Calculations on Nb on the Mo site (Nb_Mo) in MoAl₅ (R3̄c) (substituted fraction x = 1/8) with MACE-MPA-0 (machine-learned potential) yield a substitutional energy of -0.20 eV. With GGA-PBEsol, we obtain for Ca substituting for Y in YInGa2N4 (I-4) (1 in 4) a substitutional energy of 2.67 eV. Calculations on Ta substituting for Mo in WMoO6 (P4/nmm) (1 in 4) with PET-OMAD-S (machine-learned potential) yield a substitutional energy of -1.77 eV. With GGA-PBEsol, we obtain for Cd on the Ga site (Cd_Ga) (site 1 of 2) in In₂GaN₃ (P3m1) (substituted fraction x = 1/6) a substitutional energy of 2.63 eV. With PET-OMat-S (machine-learned potential), we obtain for As on the Se site (As_Se) in AgCrSSe (R3m) (substituted fraction x = 1/7) a substitutional energy of 0.80 eV. Calculations on N on the O site (N_O) in rutile GeO₂ (P4₂/mnm) (substituted fraction x = 1/16) with PBE+D3 (remark: doubtful: it includes the strain energy of another functional's geometry) yield a substitutional energy of 3.92 eV. With GGA-PBE, we obtain for Te on the Cl site (Te_Cl) in Na₂HCl (R3̄m) (in-plane biaxial strain of -0.8%, (0001) orientation (pseudocubic {111}), 1-in-7 substitution) (remark: doubtful: it includes the strain energy of another functional's geometry) a substitutional energy of 4.03 eV. Calculations on C on the N site (C_N) in Zr₂N (P4₂/mnm) (substituted fraction x = 1/8) with GGA-PBEsol yield a substitutional energy of 2.19 eV. Calculations on I on the Se site (I_Se) (site 1 of 2) in ordered GeS₀.₂₅Se₀.₅Te₀.₂₅ (Pm) (substituted fraction x = 1/8) with DFT-LDA (remark: doubtful: it includes the strain energy of another functional's geometry) yield a substitutional energy of 0.38 eV. Calculations on Mg on the Ti site (Mg_Ti) (site 2 of 2) in WTi₃C₄ (R3̄m) (substituted fraction x = 1/12) with r2SCAN meta-GGA (remark: doubtful: it includes the strain energy of another functional's geometry) yield a substitutional energy of 3.81 eV. With GGA-PBEsol, we obtain for Zn substituting for In in Mo3InTe3 (P63/m) (1 in 4) a substitutional energy of 0.92 eV. With r2SCAN+D3(BJ)-ATM, we obtain for Sc on the Mo site (Sc_Mo) in ordered W₀.₇₅Mo₀.₂₅S₂ (P6̄m2) (substituted fraction x = 1/4) (remark: doubtful: it includes the strain energy of another functional's geometry) a substitutional energy of 0.52 eV. Calculations on P on the Si site (P_Si) (site 4 of 8) in ordered Ge₀.₀₆₂₅Si₀.₉₃₇₅ (Amm2) (substituted fraction x = 1/30) with WC (remark: doubtful: it includes the strain energy of another functional's geometry) yield a substitutional energy of 0.11 eV. With r2SCAN+rVV10, we obtain for vanadium on the Si site (next to 3 N and 1 O) in BaSi₆N₈O (Cm) (substituted fraction x = 1/12) (remark: doubtful: it includes the strain energy of another functional's geometry) a substitutional energy of 2.19 eV. With r2SCAN meta-GGA, we obtain for P substituting for N (site 3 of 4) in AlInN2 (Cm) (1 in 16) a substitutional energy of 2.20 eV. With r2SCAN meta-GGA, we obtain for Zn on the Mg site (Zn_Mg) in MgFe₂O₄ (Imma) (substituted fraction x = 1/4) (remark: doubtful: it includes the strain energy of another functional's geometry) a substitutional energy of 2.56 eV. Calculations on Ga substituting for Zn in NiZnAl4 (I422) (1 in 4) with GGA-PBEsol yield a substitutional energy of 0.11 eV. Calculations on Cu substituting for Ag (3-fold site) in Ag5Pb2O6 (P-31m) (1 in 10) with GGA-PBEsol yield a substitutional energy of -0.27 eV. With PET-OMat-S+D3(BJ) (machine-learned potential), we obtain for Bi at a substitutional site (Bi_Se) in Se (P3₁21) (-2.25% biaxial strain in the (0001) plane, 1/27 doping) a substitutional energy of -0.07 eV. With PET-OMAD-S (machine-learned potential), we obtain for Bi on the Sn site (Bi_Sn) in SnCSi₆ (R3m) (substituted fraction x = 1/4) a substitutional energy of 1.00 eV. With PET-OMat-S (machine-learned potential), we obtain for Ag substituting for Mg in NiAs-type MgS (P63/mmc) (1 in 18) a substitutional energy of 2.82 eV. With BLYP, we obtain for F on the O site (F_O) in anatase TiO₂ (+2.4% biaxial strain in the (001) plane, 1/20 doping) (remark: doubtful: it includes the strain energy of another functional's geometry) a substitutional energy of -0.62 eV. Calculations on Cd on the Ga site (Cd_Ga) (next to 2 N) in Ga₄NAs₂Sb (Pmm2) (substituted fraction x = 1/16) with GGA-PBEsol yield a substitutional energy of -0.07 eV. With PW91, we obtain for Al on the Zn site (Al_Zn) in MgZnSiO₄ (I2₁2₁2₁) (substituted fraction x = 1/4) (remark: doubtful: it includes the strain energy of another functional's geometry) a substitutional energy of -0.89 eV.